Computed values

Within DFT (r2SCAN), BaHOBr in P63mc (on the lattice of SrHOBr) is found to have a calculated min. direct gap of 5.367 eV.

Within DFT (r2SCAN), BP in P63/mmc (+0.75% biaxial strain in the (0001) plane) is found to have a hole effective mass (harmonic mean over directions) of 0.378 m_e.

Within SCAN, Zr3SSe3Te2 in P3m1, trigonal ((0001) biaxial strain, ε = -2.4%) is found to have a DOS within ~0.2 eV of EF of 0.239 states/eV per atom.

the chromium zirconium sulfide Cr2ZrS4 in C2/m, monoclinic (collinear AFM, moments changing sign from one (100) plane to the next) was studied in DFT (r2SCAN), where its magnetic moment equals 0.00 μB/atom.

the palladium lead sulfide PdPbS in Pca21, orthorhombic (in the unit cell of PdSnS) was studied in DFT-PBEsol, where its DOS within ~0.4 eV of EF equals 0.246 states/eV per atom, its arithmetic mean of the Voigt and Reuss shear moduli equals 40.02 GPa, its modulus of elasticity (Hill average) equals 109.1 GPa, its isotropic Poisson ratio (VRH) equals 0.363, its speed of sound (longitudinal, polycrystalline) equals 4.296 km/s and its shear sound speed (polycrystalline) equals 1.994 km/s.

the gallium sulfide Ga2S3 in I41md, tetragonal was studied in optB88-vdW, where its calculated min. direct gap equals 2.464 eV. Experimentally, Ga2S3 (Cc) has a band gap of 2.8 eV.

Within DFT (LDA), the strontium magnesium tin oxide SrMg5Sn2O in Cm, monoclinic (remark: doubtful: it includes the strain energy of another functional's geometry) is found to have a formation energy per atom of -0.77 eV atom⁻¹.

CoPtSe4 in P2/c was studied in PET-OMat-S (machine-learned potential) (remark: doubtful: it includes the strain energy of another functional's geometry), where its energy per atom referenced to the P2/m atomic arrangement equals -0.305 meV per atom.

TaFe2Al in P4/mmm was studied in TPSS (remark: doubtful: it includes the strain energy of another functional's geometry), where its formation energy per atom equals -0.37 eV atom⁻¹.

Within PBEsol+SOC, intermetallic PrNi5 in P6/mmm, hexagonal (+2.4% biaxial strain in (0001), no Poisson relaxation) (remark: doubtful) is found to have a magnetic moment of 0.04 μB/atom.

Within DFT-PBEsol, scheelite-type YVO4 ((100) biaxial strain, ε = +1.2%) is found to have a hole effective mass (harmonic mean over directions) of 2.063 m_e, an E(ε) − E(0) of 1.993 meV per atom and an average in-plane stress (tensile positive) of 2.481 GPa.

Within DFT-PBEsol, ordered In0.2Al0.4Ga0.4Sb0.6As0.4 in Cm, monoclinic is found to have a DOS within ~0.2 eV of EF of 0.012 states/eV per atom.

Mg2OS in Pmmn, orthorhombic was studied in DFT-PBEsol, where its unit cell dimension a equals 3.515 Å, its lattice parameter b equals 4.004 Å, its c lattice constant equals 7.840 Å, its density equals 2.910 g/cm^3 and its average nearest-neighbor distance equals 2.146 Å.

Mg2TaN3 in C2/c was studied in hybrid DFT (HSE06), where its formation energy per atom equals -1.22 eV atom⁻¹.

S in R-3m (at 1.5 GPa) was studied in r2SCAN+D3(BJ), where its density equals 2.634 g/cm^3, its average nearest-neighbor distance equals 1.868 Å and its average S-site bond length (first coordination sphere) equals 1.868 Å. As measured, S (rhombic α, Fddd) at ambient pressure has a density of 2.07 g/cm³ (293 K).

Hf6IrGa2 in P-62m (at 8 GPa) was studied in DFT-PBEsol, where its cell volume per atom equals 18.4 Å³/atom.

Ti10ON in P-1 (-1% uniaxial strain along [001]) was studied in DFT (r2SCAN), where its unit cell dimension a equals 5.135 Å, its lattice parameter b equals 5.589 Å, its c lattice constant equals 7.500 Å, its density equals 4.726 g/cm^3, its average nearest-neighbor distance equals 2.062 Å and its shortest Ti–X distance (X in the first shell) equals 2.028 Å.

Within DFT-PBEsol, the titanium germanide Ti8Ge in I4/mmm, tetragonal (in the unit cell of Ti8Sn) is found to have a DOS within ~0.2 eV of EF of 1.322 states/eV per atom.

Within DFT (r2SCAN), the strontium aluminum titanium oxide SrAl2TiO6 in R32, rhombohedral is found to have a CBM effective mass of 1.51 m_e.

Within GW (G₀W₀@r2SCAN), ordered Hf0.5Ti0.5O2 in I-4m2, tetragonal is found to have a calculated band gap of 4.01 eV. As measured, Hf0.5Ti0.5O2 (orthorhombic, Pbcn) has an optical gap of 3.42 eV (nanostructure, nanocrystalline sputtered film, allowed indirect transition, optical transmission).

Within DFT (LDA), ordered Ga0.5Al0.5Se in P-6m2, hexagonal (remark: without LO-TO splitting) is found to have a highest phonon wavenumber at q = 0 (without LO–TO splitting) of 458 cm^-1.

ordered Sc0.5Ga0.25Al0.25N in I-4, tetragonal (+1.5% [110] uniaxial strain) was studied in MACE-MPA-0 (machine-learned potential), where its cell volume per atom equals 12.9 Å³/atom.

intermetallic UPdSn in P6/mmm, hexagonal was studied in DFT-PBEsol (remark: without LO-TO splitting), where its highest phonon wavenumber at q = 0 (without LO–TO splitting) equals 215 cm^-1.

SnGeSe2 in C2/m was studied in DFT-PBEsol (remark: doubtful: it relaxed to a cell whose proportions differ from the given one's by over 8%), where its cell volume per atom equals 23.8 Å³/atom.

NbAu2Co in P4/mmm was studied in SevenNet-0 (machine-learned potential) (remark: doubtful: it relaxed to a cell whose proportions differ from the given one's by over 8%; without LO-TO splitting), where its highest phonon wavenumber at q = 0 (without LO–TO splitting) equals 176 cm^-1.

Within SCAN, GeS2 in I-42d (+3% uniaxial strain along [001]) is found to have a calculated min. direct gap of 3.056 eV.

Within PET-OMAD-S (machine-learned potential), InGa5B2P8 in R3m (+1.6% uniaxial strain along [0001]) is found to have an E(ε) − E(0) of 2.633 meV per atom and a longitudinal stress in uniaxial tension (+) or compression (−) of 2.815 GPa.

Within hybrid DFT (HSE06), Cs4KCuO2Te in P4/mmm, tetragonal is found to have a calculated band gap of 2.01 eV.

intermetallic FeRh2Al4 in I4/mmm, tetragonal was studied in MACE-MPA-0 (machine-learned potential), where its elastic stiffness c44 equals 96.05 GPa, its isotropic Poisson ratio (VRH) equals 0.261, its speed of sound (longitudinal, polycrystalline) equals 6.697 km/s, its shear sound speed (polycrystalline) equals 3.809 km/s and its Debye temperature from elastic wave velocities equals 517.6 K.

Ca4SbBr5 in C2/m, monoclinic was studied in hybrid DFT (HSE06), where its average distance from the Ca site to its 6 nearest neighbors equals 3.029 Å.

intermetallic Hf2CoCu3Al2 in P3m1, trigonal was studied in optB88-vdW, where its DOS within ~0.2 eV of EF equals 0.542 states/eV per atom.

intermetallic LiCa5Zn5Sn in Imm2, orthorhombic was studied in HISS, where its DOS within ~0.4 eV of EF equals 0.417 states/eV per atom.